Hf3C2N (space group C2/m), (100) surface plane, slab thickness = 6.8 Å / GGA-PBE / density of states within about 0.2 eV of the Fermi level: 0.192 states/eV per atom
MgPb, (100)-oriented film, film thickness ~11 Å, plane indexed on the ordered lattice / GGA-PBEsol / density of states within about 0.2 eV of the Fermi level: 0.469 states/eV per atom
TiSi2, (001) film, about 8 Å thick, with Nb for the outermost Ti / GGA-PBE / density of states within about 0.2 eV of the Fermi level: 0.771 states/eV per atom
TiNb3Ru6Al2 (space group P-3m1), (10-10) surface plane, slab thickness = 11.3 Å / rev-vdW-DF2 / density of states within about 0.2 eV of the Fermi level: 0.580 states/eV per atom
LaGa2, (11-20)-oriented film, thickness: approx. 8 Å / GGA-PBE (remark: doubtful: the cell isn't fully relaxed) / density of states within about 0.2 eV of the Fermi level: 0.920 states/eV per atom
Li4Ag2InBi (space group R3m), (11-20) surface, 9.3 Å film / GGA-PBEsol / density of states within about 0.2 eV of the Fermi level: 0.361 states/eV per atom
MnP, (001) film, about 9 Å thick, with As for the outermost P / LDA (VWN) (remark: doubtful: the cells may be in different spin or electronic states, so their differences needn't come from the stated change) / density of states within about 0.2 eV of the Fermi level: 0.793 states/eV per atom / spin polarisation near the Fermi level: -18.04 % / largest spin moment on one atom: 1.744 μB
Au2AgSn (space group Cmcm), (001) surface plane, slab thickness = 9.8 Å / r²SCAN (remark: doubtful) / density of states within about 0.2 eV of the Fermi level: 0.320 states/eV per atom
Pt2Al3 (space group P-3m1), (0001) surface plane, slab thickness = 15.7 Å / GGA-PBEsol / density of states within about 0.2 eV of the Fermi level: 0.177 states/eV per atom
CrMo3C2N2 (space group P-6m2), (11-20) surface plane, slab thickness = 4.2 Å / r²SCAN (remark: doubtful) / density of states within about 0.2 eV of the Fermi level: 0.638 states/eV per atom
AgAl6 (space group R-3), (11-20) surface plane, slab thickness = 7.5 Å / revPBE / density of states within about 0.2 eV of the Fermi level: 0.360 states/eV per atom
PtPdSi2 (space group Pmn21), (100) surface, 7.1 Å film / GGA-PBEsol / density of states within about 0.2 eV of the Fermi level: 0.381 states/eV per atom
WSiC2 (space group P3m1), (11-20) surface, 7.7 Å film / GGA-PBEsol / density of states within about 0.2 eV of the Fermi level: 0.356 states/eV per atom
CsCl-type ZrRu, (110) surface plane, slab thickness = 18.3 Å / r²SCAN / density of states within about 0.2 eV of the Fermi level: 0.482 states/eV per atom
WMoGe2Si2 (space group C2/m) / BLYP / density of states within about 0.2 eV of the Fermi level: 0.177 states/eV per atom
MoGeSi (space group Pmn21), (100) surface, 3.4 Å film / r²SCAN / density of states within about 0.2 eV of the Fermi level: 0.456 states/eV per atom
Ni2GeSi, (010) film, about 12 Å thick (on the ordered crystal's own axes), with Ta for the outermost Ge / GGA-PBE / density of states within about 0.2 eV of the Fermi level: 0.609 states/eV per atom
ScAg2 (space group I4/mmm), (110) surface plane, slab thickness = 7.6 Å / GGA-PBE / density of states within about 0.2 eV of the Fermi level: 0.821 states/eV per atom
WMo2 (space group Fmmm) / LDA (VWN) / density of states within about 0.2 eV of the Fermi level: 0.560 states/eV per atom / mean Fermi velocity: 7.567 10⁵ m/s
rock-salt ZrC (space group Fm-3m) / GGA-PBEsol / density of states within about 0.2 eV of the Fermi level: 0.156 states/eV per atom / mean Fermi velocity: 5.574 10⁵ m/s
B20 MnSi, (001) surface plane, slab thickness = 4.5 Å / GGA-PBEsol / density of states within about 0.2 eV of the Fermi level: 0.656 states/eV per atom / spin polarisation near the Fermi level: -19.92 % / largest spin moment on one atom: 2.842 μB
InAlBi2 (space group Amm2), (010) surface plane, slab thickness = 9.1 Å / PBE+D3(BJ) / density of states within about 0.2 eV of the Fermi level: 0.630 states/eV per atom
CoCuSi4 (space group R-3m) / GGA-PBE / density of states within about 0.2 eV of the Fermi level: 0.278 states/eV per atom
IrNiCuAl3 (space group P4mm), (110) surface plane, slab thickness = 4.2 Å / r²SCAN / density of states within about 0.2 eV of the Fermi level: 0.462 states/eV per atom